1. Na6BiSbO8 (P2): MACE-MPA-0 (machine-learned potential) Debye temperature ΘD from the average sound velocity 405.0 K
2. tetragonal Pt-Au compound PtAu (P4/mmm): EAM (force field) Debye temperature ΘD from the average sound velocity 181.1 K
3. SnGeSi2O8 (Pmmm): rigid-ion Morse (force field) Debye temperature ΘD from the average sound velocity 775.1 K
4. hexagonal HfZr2W3N6 (hafnium zirconium tungsten nitride) (P-6): PET-OMat-S (machine-learned potential) Debye temperature ΘD from the average sound velocity 513.6 K
5. monoclinic Na2ZnSnO4 (sodium zinc tin oxide) (C2/m): GGA-PBEsol Debye temperature ΘD from the average sound velocity 491.2 K
6. cubic Li2BaCaH6 (lithium barium calcium hydride) (Fm-3m): MACE-MPA-0 (machine-learned potential) Debye temperature ΘD from the average sound velocity 600.8 K
7. trigonal Cd4Hg2Se5S (P3m1): PET-OMat-S (machine-learned potential) Debye temperature ΘD from the average sound velocity 173.3 K
8. tetragonal CaMgSe2 (calcium magnesium selenide) (P4/mmm): LDA Debye temperature ΘD from the average sound velocity 363.6 K, energy of mixing ΔE_mix (reference states: MgSe and CaSe, both in space group Fm-3m) 49.19 meV/atom
9. SnPbGe2Se4 (P4/mmm): MACE-MPA-0 (machine-learned potential) Debye temperature ΘD from the average sound velocity 221.4 K
10. orthorhombic HfZrTi4V2Si8 (Cmmm): PET-OMat-S (machine-learned potential) Debye temperature ΘD from the average sound velocity 399.3 K
11. Mg2Ag (I4/mmm): GGA-PBEsol Debye temperature ΘD from the average sound velocity 304.1 K
12. monoclinic GaAlS3 (gallium aluminum sulfide) (Cc): GGA-PBEsol Debye temperature ΘD from the average sound velocity 337.1 K